First-principles data

compound; space group; system; functional; result; measured
V2IrO7; C2, no. 5; -; r2SCAN+rVV10; total magnetic moment per atom 0.05 μB/atom; -
SnFe3Si; P4/nmm, no. 129; -; r2SCAN meta-GGA; ΔEf -0.10 eV per atom; -
Al2Te2S; P41, no. 76; -; r2SCAN+rVV10; mean atomic volume 29.5 A^3/atom; -
TeO2F2; P21/c; -; HSE06 hybrid DFT; computed min. direct gap 4.14 eV; -
CuAgBr2; P-4m2, no. 115; -; r2SCAN meta-GGA; "shear modulus μ 4 GPa; modulus of elasticity 13 GPa"; -
V5Mn2Zn3; Pmma; -; r2SCAN meta-GGA; ΔEf -0.11 eV per atom; -
BeLi2Cl4; I-42m, no. 121; -; r2SCAN meta-GGA; "ρ_calc 1.80 g/cm³; energy relative to competing phases 6 meV per atom; cohesive energy Ec 3.63 eV per atom"; -
Y3O5; C2, no. 5; -; r2SCAN meta-GGA; ΔEf -3.54 eV per atom; -
Co2Fe4Li5As6; P2, no. 3; double counting: fixed, kelvin: 600; PBEsol+DMFT at 600 K with a fixed double counting; magnetic-ion share of the DMFT DOS at the gap edge where that share is smaller (0 if gapless or if a wide band sets the gap) 0.00 %; -
VSCl; F-43m, no. 216; -; HSE06 hybrid DFT; computed energy gap 1.83 eV; -
ScMnO3; Cm, no. 8; -; r2SCAN meta-GGA; total magnetic moment per atom 0.00 μB/atom; -
In2MnTe3Se; Pmm2, no. 25; -; HSE06 hybrid DFT; computed min. direct gap 1.62 eV; -
pyrite-type magnesium ditelluride; -; -; diffusion Monte Carlo on cohesion (with LDA's fixed nodes); E_coh (DMC) 2.86 eV per atom; -
WAl2N4; Fd-3m, no. 227; -; r2SCAN meta-GGA; ΔEf -1.02 eV per atom; -
iron(II) molybdate; Cc, no. 9; -; r2SCAN+U; "highest magnetic moment on any atom 3.39 Bohr magnetons; μ_0M_s 0.00 T; magnetic energy difference ΔE = E_other − EFM (lowest-energy other order) -9.8 meV per magnetic atom"; -
V2SiS4; Fd-3m, no. 227; -; r2SCAN meta-GGA; mean atomic volume 17.6 A^3/atom; -
TiGaSc2O5; P63/mmc, no. 194; -; r2SCAN+U; mean atomic volume 12.2 A^3/atom; -
CoAlB; C2/m; -; r2SCAN meta-GGA; mean atomic volume 9.8 A^3/atom; -
VWN3; P3m1; -; r2SCAN meta-GGA; "ρ_calc 10.06 g/cm³; energy relative to competing phases 114 meV per atom; cohesive energy Ec 6.11 eV per atom; total DOS at the Fermi energy 0.09 per eV per atom"; -
HfTi2Cr3Ge3; Pnma; (110) surface; r2SCAN meta-GGA; vacuum work function 4.37 eV; -
SnCdAg2Se4; P-42m, no. 111; -; r2SCAN meta-GGA; ΔEf -0.41 eV per atom; SnCdAg2Se4 (orthorhombic, Cmc21): formation enthalpy -300.8 kJ/mol, or -0.3897 eV/atom (298 K, EMF)
copper antimony diselenide; Cmc21, no. 36; -; r2SCAN meta-GGA; ΔEf -0.22 eV per atom; CuSbSe2 (Pnma): formation enthalpy -98.5 kJ/mol (298 K, EMF)
FePdSb4; P2/m; -; r2SCAN+rVV10; "highest magnetic moment on any atom 1.27 Bohr magnetons; μ_0M_s 0.00 T; magnitude of the spin polarization at the Fermi level 0.00 %; magnetic energy difference ΔE = E_other − EFM (lowest-energy other order) -15 meV per magnetic atom"; -
TiHfAg2O5; P-1, no. 2; -; r2SCAN meta-GGA; ΔEf -2.35 eV per atom; -